Simulation summary

| compound | space group | case | theory | remark | result |
|---|---|---|---|---|---|
| one Sn atom on free-standing monolayer 1H-MoSe2 with one Mo vacancy | - | at its deepest site | r2SCAN+rVV10 | - | distance from the sheet's mid-plane 0.00 Å; Bader charge on the Sn atom 1.31 e; μ_Sn (Hirshfeld) 0.05 μ_B; N↑ − N↓ 2 μ_B; minimum Sn–Se distance 2.65 Å |
| EtOH adsorbed on bare cubic TaN(100), distorted | - | molecular adsorbate, areal density 0.65 nm⁻² | r2SCAN+rVV10 | this method missed its lab check; the thin slab distorts; the surface is metastable, as it has a lower form | E_ads (negative for stable adsorption) -1.28 eV |
| H3PO4-promoted aqueous-phase hydrolysis of the B-N linkage in the B(OH)2-NHSiH3 cluster representing SiBN | - | extra explicit waters: 3, etchant: 1 M, mechanism: associative | ωB97M-V/C-PCM//B3LYP-D4 | this method missed its lab check; in ωB97M-V/SMD it lies below a neighboring minimum, so is no barrier from that side | Gibbs energy ΔG of transition state 2 (transfer of hydrogen) relative to the infinitely separated reactants at 25 °C 26.0 kJ mol⁻¹ |
| GaN (gallium nitride) | - | silicon interstitial defect, +4 charge state, excluding phonon scattering by free carriers, isotropic average | r2SCAN + T-matrix and Boltzmann transport | this method missed its lab check on dopants that give free carriers; the defect's scattering is probably a little low | lattice thermal conductivity at 300 K for a defect concentration of 1 × 10¹⁷ cm⁻³ 239 W/m·K; κ_lat(300 K) at a defect concentration of 1×10¹⁸ cm⁻³ 228 W/m·K; phonon contribution to the thermal conductivity at 300 K with 1 × 10¹⁹ defects per cm³ 169 W/m·K; lattice thermal conductivity at 300 K for a defect concentration of 1 × 10²⁰ cm⁻³ 79.3 W/m·K; kL (300 K, defect conc. 1e21 cm⁻³) 32.4 W/m·K |
| zinc-blende SiGe | - | hydrogen–boron defect pair (H_i–B_Ge), an ordered alloy, charge -1, spin 1/2, about C3v symmetry, nucleus: Si with 4 Ge at 2.39 to 2.41 Å, 3.71 Å from the atom with the most spin, mean of 3 alike | HSE06 hybrid DFT | this charge is never the stable one; probably depends on the cell's size; the isotropic part lacks core polarization | ²⁹Si isotropic hyperfine coupling constant -34.2 MHz; A_dip(²⁹Si) (A∥ = A_iso + 2A_dip) -1.24 MHz |
| α-As2Te3 | C2/m | Mg on As's site, on the 4i site with 6 Te neighbours at a mean 2.88 Å | r2SCAN+rVV10 with HSE06 band edges + a hydrogenic model with r2SCAN's band mass | spin-orbit coupling matters here, and is left out; this method missed its lab check | acceptor level (0/-) above Ev 0.00 eV; acceptor level (0/-) below Ec 0.76 eV |
| orthorhombic ZrO2 (zirconium dioxide) | Pca21, No. 29 | rhodium dopant on a zirconium site, each chemical potential set to the energy per atom of the pure element | HSE06 hybrid DFT | a hybrid suits this metal reservoir poorly; not checked against measurements | formation energy E_f of the defect with charge -2 for a Fermi level at the top of the valence band 15.24 eV; formation energy E_f of the defect with charge -3 for a Fermi level at the top of the valence band 19.24 eV |
| MoO(C2H5)Cl3 adsorbed on Mo(110) | - | - | rev-vdW-DF2 | some starts fell apart, so it may be short-lived | d_min(Mo_ads-Mo_surf) 2.67 Å; shortest Cl–Mo bond length between adsorbate and surface 2.50 Å; shortest O–Mo bond length between adsorbate and surface 2.08 Å; Mo–C bond length in the adsorbate 2.18 Å; d_C–C of the adsorbed species 1.52 Å; d_max(Mo-Cl) within the adsorbate 2.64 Å |
| cubic BeTe (beryllium telluride) | F-43m, No. 216 | shear displacement of 1/2[1-10] across the (110) slip plane | r2SCAN meta-GGA | - | Burgers vector magnitude of the slip 4.001 Å |
| isolated neutral H–Ge diatomic system | - | energy: CM frame, scattering: classical, potential: repulsive part, state: lowest found | scalar-relativistic r2SCAN | not checked against measurements | cross section for momentum transfer at an energy of 100 eV 0.844 Å²; cross section for momentum transfer at an energy of 300 eV 0.368 Å²; cross section for momentum transfer at an energy of 1000 eV 0.132 Å²; cross section for momentum transfer at an energy of 3000 eV 0.0414 Å² |
| gaseous AlMe2 | - | name: dimethylaluminium | CCSD(T)//ωB97X-D3(BJ) | - | adiabatic ionisation potential (AIP) 6.17 eV |
| gaseous [Ag(OtBu)]2 | - | - | ωB97M-V//PBE0-D3(BJ) | - | ground-state 2S+1 1 |
| O-doped puckered GeSe monolayer, O on the Se sublattice, free-standing | - | - | r2SCAN+rVV10 | not checked against measurements | E_form (neutral, O2(g) and Se(s) reservoirs) -1.49 eV |
| CO2(ads) → CO(ads) + O(ads) on Ir(111) with a preadsorbed CO density of 5.8 nm⁻² | - | slab cell with a surface area of 1.03 nm² | rev-vdW-DF2 | - | O-C bond length in the transition state (breaking bond) 1.81 Å; absolute value of the transition-state imaginary frequency, frozen slab 397 cm^-1; total net Bader charge of the adsorbed species in the TS geometry -0.74 e; ZPE correction to the forward barrier -0.06 eV |
| Cl_O defect in a-In-Ga-Zn-O with a cation ratio of In:Ga:Zn = 3:1:1 | - | four-coordinate oxygen site, bonds before substitution 1.96, 2.06 and 2.14 Å to Zn and 2.08 Å to In, εF at the CBM, ½Cl2 and ½O2 as references | DD-PBE0 | a learned potential made the glass; not checked against measurements; one site in one model | charged-state formation energy (q = +1) 1.28 eV |
| F adatom on free-standing monolayer 2H-MoS2 | - | - | dielectric-dependent range-separated hybrid r2SCAN | such values missed their lab check | donor level (+/0) above Ev 1.09 eV; donor level (+/0) below Ec 1.66 eV; absolute (+1/0) transition level (vacuum level = 0) -5.56 eV; acceptor level (0/-) above Ev 1.70 eV; acceptor level (0/-) below Ec 1.05 eV; absolute (0/-1) transition level (vacuum level = 0) -4.96 eV |